DFT results

| Formula | Symmetry | Functional | Remark | Energy of mixing ΔE_mix (reference states: Hf₃NbO and Hf₃TaO, both in space group Pm3̄m) [meV atom⁻¹] |
|---|---|---|---|---|
| trigonal Hf₉Nb₂O₃Ta | P3̄m1 | r²SCAN | doubtful: the cell and its end members may not have kept one structure | -0.243 |